Compound & Symmetry & System & Theory & Result \\
\hline
Ba$_3$Hf$_2$O$_7$ & I4/mmm, tetragonal & -0.75% isotropic strain within the (100) plane & GGA-PBEsol & strain energy per atom 1.661 meV per atom; direction-averaged in-plane stress σ$_{ip}$ (positive for tension) -2.320 GPa \\
GeSiC2 & R3m & +1.2% shear strain between [1-100] and [0001] & PET-OMat-S (machine-learned potential) & strain energy per atom 0.533 meV per atom; shear component of the stress tensor 1.246 GPa \\
Mg$_3$Zn$_2$S$_3$Se$_2$ & R3m, rhombohedral & uniaxial strain ∥ [1$\bar{1}$00]: -2.25% & GGA-PBEsol & strain energy per atom 2.179 meV per atom; uniaxial normal stress (compression negative) -1.355 GPa \\
α-germanium telluride & - & under +5.4% shear between [11$\bar{2}$0] and [1$\bar{1}$00] & PET-OMAD-S (machine-learned potential) & strain energy per atom 7.914 meV per atom; shear component of the stress tensor 1.788 GPa \\
K$_4$H$_2$ClBr & P2/m, monoclinic & -1.5% isotropic strain within the (001) plane & GGA-PBEsol & strain energy per atom 1.044 meV per atom; direction-averaged in-plane stress σ$_{ip}$ (positive for tension) -0.410 GPa \\
alpha-beryllium oxide & - & -0.75% isotropic strain within the (11$\bar{2}$0) plane & SCAN & strain energy per atom 1.570 meV per atom; direction-averaged in-plane stress σ$_{ip}$ (positive for tension) -4.034 GPa \\
Ga3AlAs2Sb2 & R3m & -2% uniaxial strain along [1-100] & r²SCAN & strain energy per atom 3.118 meV per atom; uniaxial normal stress (compression negative) -1.941 GPa \\
CeSnO$_4$ & P4/mmm, tetragonal & -4.5% isotropic strain within the (001) plane & GGA-PBEsol & strain energy per atom 73.99 meV per atom; direction-averaged in-plane stress σ$_{ip}$ (positive for tension) -22.52 GPa \\